Simulation summary

## HfRuIrZn in F-43m
DFT-r2SCAN results
states at Fermi level with spin-orbit coupling: 0.71 per eV per atom
cohesive energy with spin-orbit coupling: 5.61 eV/atom

## Ti3FeRh2 in Cmmm
DFT-r2SCAN results
wavelength (dip in reflectance): 470 nm
reflectance (dip in reflectance): 47 %